First-principles data

Within PBEsol+D3(BJ), KNa2Au3As2 [R-3m] (remark: doubtful: it includes the strain energy of another functional's geometry) is found to have an enthalpy of formation of -0.36 eV atom⁻¹.
A neutral iridium self-interstitial in Y₄Ir₄Ga [C2/m] (supercell of 27 atoms) was studied in r²SCAN+SOC, where its density of electronic states g(E) within roughly 0.4 eV on either side of the Fermi level equals 0.554 states/eV per atom.
a (110)-oriented Ti₅Ru₄Pd surface [P4/mmm] (8.7 Å thick film) was studied in DFT (PBEsol), where its E_vac − E_F equals 4.49 eV.
Ag substituting for In in Pd7In [Fm-3m] (1 in 4) was studied in optB88-vdW (remark: doubtful: it includes the strain energy of another functional's geometry), where its energy of substitution equals 1.66 eV.
Within r2SCAN meta-GGA, YCuSi [P6₃/mmc] is found to have a density of electronic states g(E) within roughly 0.4 eV on either side of the Fermi level of 0.417 states/eV per atom.
As substituting for Si in V2WSi2 [P4/mbm] (1 in 12) was studied in DFT (PBEsol), where its density of electronic states g(E) within roughly 0.4 eV on either side of the Fermi level equals 0.807 states/eV per atom.
Rb₄TeSSe₄ [Cm] was studied in r2SCAN meta-GGA, where its V/N equals 35.1 A^3/atom.
a (001)-oriented W₂P₃ surface [C2/m] (7.6 Å thick film) was studied in r2SCAN meta-GGA, where its E_vac − E_F equals 4.74 eV.